First-principles data

unsupported (101) nanosheet comprising 5 cationic layers of t-HfO2 (P42/nmc), HCl adsorbed on both surfaces at 1 per 45 Å² each, indexed to lattice parameters 3.6, 3.6 and 5.2 Å / LDA on r²SCAN+rVV10 geometries (remark: not checked against measurements; the bare film is only metastable) / total-energy change on adsorption per HCl added to the pristine slab (negative if stabilizing): -2.275 eV
isolated slab with 2 metal-atom layers built from bulk ferroelectric Pca21 ZrO2 in the (001) orientation, 1 by 2 cell, polar axis c, positive face gains and negative face loses 1 O²⁻ per 53 Å² cell, face names follow the film's polarization when cut / HSE06 on r²SCAN+rVV10 geometries (remark: not checked against measurements; the film left that phase as it relaxed, and what it became depends on the search; rough, as the bare film leaves this phase) / energy change ΔE on adding charges to the faces of the bare film, per pair (negative if exothermic): -0.933 eV
isolated slab with 6 metal-atom layers built from bulk ferroelectric Pca21 Hf0.5Zr0.5O2 in the (100) orientation, polar c axis, layer-by-layer Hf/Zr ordering, 4 adsorbed H2O per face per 26 Å² surface unit cell / PBEsol on r²SCAN+rVV10 geometries (remark: the same calculation in r2SCAN+rVV10 missed its lab check; the bare film is only metastable) / total-energy change on adsorption per H2O added to the pristine slab (negative if stabilizing): -1.037 eV